Q: What does r2SCAN+rVV10 give for Ac2Zn3P4 (actinium zinc phosphide) in Pmn21 (spin polarization neglected)?
A: The energy of formation is -0.97 eV/atom.

Q: What does DFT (r2SCAN) give for Li27Cr4N16 (lithium chromium nitride) in Cm?
A: The density is 2.34 g/cm³ and the cohesive energy is 3.54 eV/atom.